P6222 TaGe2(0001) on Fm-3m Ni(111) was studied in r²SCAN+rVV10, where its work of separation equals 3.90 J/m^2, its minimum interfacial distance equals 2.26 Å and its V_CPD equals -0.472 eV.